Calculated properties

Task: estimate the revPBE result for the (110) surface of Ti2VC2N in No. 107 (6.3 Å thick film) (remark: doubtful: it includes the strain energy of another functional's geometry).
Answer: surface energy σ 1.2 J m-2

Q: What does r2SCAN meta-GGA give for the (010) surface of Pt5NiSi3 in No. 38 (11.3 Å thick film) (remark: doubtful: it includes the strain energy of another functional's geometry)?
A: The surface energy σ is 1.5 J m-2.

Task: estimate the DFT (PBEsol) result for the (100) surface of ZrTa2Ga9 in C2/m (13.8 Å film).
Answer: surface energy σ 1.4 J m-2

Task: estimate the DFT (PBEsol) result for the (100) surface of In3PAsSb in Imm2 (6.6 Å film) (remark: doubtful: it includes the strain energy of another functional's geometry).
Answer: surface energy σ 0.6 J m-2

Task: estimate the SevenNet-l3i5 (machine-learned potential) result for the (11-20) surface of KCaCO3F in P-6m2 (5.2 Å film).
Answer: surface energy σ 0.4 J m-2

Q: What does r²SCAN+rVV10 give for the (001) surface of layered perovskite Sr2VO4 (6.3 Å thick film) (remark: doubtful: it includes the strain energy of another functional's geometry)?
A: The surface energy σ is 0.9 J m-2.

Task: estimate the DFT (PBEsol) result for the (001) surface of KSbS2 in No. 15 (5.8 Å thick film).
Answer: surface energy σ 0.2 J m-2

Task: estimate the r2SCAN meta-GGA result for the (010) surface of orthorhombic platinum silicide (3.6 Å thick film).
Answer: surface energy σ 1.2 J m-2

Task: estimate the r2SCAN meta-GGA result for the (100) surface of SnSi2CGe2 in I-4m2 (5.5 Å film) (remark: doubtful: it includes the strain energy of another functional's geometry).
Answer: surface energy σ 0.8 J m-2

Task: estimate the PET-MAD-S 1.6 (machine-learned potential) result for the (11-20) surface of ordered Cd0.5Hg0.5Te in No. 156 (11.5 Å thick film).
Answer: surface energy σ 0.2 J m-2

Q: What does PET-OMAD-S (machine-learned potential) give for the (001) surface of W2MoSi6 in No. 21 (6.6 Å thick film)?
A: The surface energy σ is 2.1 J m-2.

Task: estimate the DFT-LDA result for the (110) surface of MoCu2Al in No. 123 (7.9 Å thick film) (remark: doubtful: it includes the strain energy of another functional's geometry).
Answer: surface energy σ 2.1 J m-2

Task: estimate the DFT (PBEsol) result for the (11-20) surface of SrIn2SbP in No. 186 (8.8 Å thick film) (remark: doubtful: it includes the strain energy of another functional's geometry).
Answer: surface energy σ 0.6 J m-2

Task: estimate the PET-OMat-S (machine-learned potential) result for the (11-20) surface of ordered Ta0.5Nb0.5N in No. 187 (7.3 Å thick film).
Answer: surface energy σ 2.7 J m-2

Task: estimate the DFT (PBEsol) result for the (0001) surface of A-type gadolinia (11.7 Å thick film).
Answer: surface energy σ 0.9 J m-2

Q: What does DFT (PBE) give for the (010) surface of PtGe2 in Pnnm (9.3 Å film)?
A: The surface energy σ is 1.1 J m-2.

Q: What does PET-OMat-S (machine-learned potential) give for the (001) surface of dicopper antimonide in No. 129 (18.4 Å thick film)?
A: The surface energy σ is 0.6 J m-2.

Q: What does PET-OMat-S (machine-learned potential) give for the (101) surface of HfWO4 in No. 123 (8.7 Å thick film)?
A: The surface energy σ is 1.1 J m-2.

Q: What does DFT (PBEsol) give for the (110) surface of LaZn2 in No. 74 (3.9 Å thick film)?
A: The surface energy σ is 1.2 J m-2.

Task: estimate the SevenNet-l3i5 (machine-learned potential) result for the (010) surface of Ba2CuO3 in No. 71 (8.2 Å thick film).
Answer: surface energy σ 0.6 J m-2

Task: estimate the DFT (PBEsol) result for the (100) surface of HfPtSi2 in No. 31 (4.1 Å thick film) (remark: doubtful: it includes the strain energy of another functional's geometry).
Answer: surface energy σ 1.5 J m-2

Task: estimate the PET-OMAD-S (machine-learned potential) result for the (110) surface of cubic boron phosphide (4.8 Å thick film).
Answer: surface energy σ 2.2 J m-2

Q: What does DFT-LDA give for the (11-20) surface of Ga3PAsSb in No. 156 (4.0 Å thick film)?
A: The surface energy σ is 0.6 J m-2.

Task: estimate the r2SCAN meta-GGA result for the (100) surface of WGeSi in I4mm (6.5 Å film).
Answer: surface energy σ 2.5 J m-2